With r2SCAN+rVV10, we obtain for niobium gallium carbide (10-10) on an yttrium phosphate (100) substrate (remark: this method failed a lab check: work of separation) a work of separation of 0.655 J/m².
Calculations on pentaniobium trisilicide (110) on a molybdenum diboride (01-12) substrate, fit 2 with r2SCAN+rVV10 yield a work of separation of 5.15 J/m², a shortest distance across of 2.18 Å and a contact potential of -0.211 eV.